First-principles data

At the r2SCAN level, HfVN (P4/nmm) shows an average Hf Bader charge of 1.90 e, an average V Bader charge of 0.02 e and an average N Bader charge of -1.92 e.
At the r2SCAN level, FrTa(AsO4)2 (C2/m) shows an average Fr Bader charge of 0.94 e, an average Ta Bader charge of 3.14 e, an average As Bader charge of 2.87 e and an average O Bader charge of -1.23 e.
At the r2SCAN level, Ti5Ni4In (P4/m) shows an average Ti Bader charge of 1.23 e, an average Ni Bader charge of -1.44 e and an average In Bader charge of -0.43 e.
According to r2SCAN, AgInTeS4 (Imma) has an average Ag Bader charge of 0.48 e, an average In Bader charge of 1.45 e, an average Te Bader charge of 1.26 e and an average S Bader charge of -0.80 e.
According to r2SCAN, MgTaFe4 (F-43m) has an average Mg Bader charge of 1.58 e, an average Ta Bader charge of 0.67 e and an average Fe Bader charge of -0.56 e.
At the r2SCAN level, LaRh2Bi (R-3m) shows an average La Bader charge of 1.53 e, an average Rh Bader charge of -0.74 e and an average Bi Bader charge of -0.05 e.
At the r2SCAN level, BaY3Ru (P63/mmc) shows an average Ba Bader charge of 0.70 e, an average Y Bader charge of 0.67 e and an average Ru Bader charge of -2.72 e.
According to r2SCAN, Mg4Rh2Ag (R-3m) has an average Mg Bader charge of 1.51 e, an average Rh Bader charge of -2.56 e and an average Ag Bader charge of -0.92 e.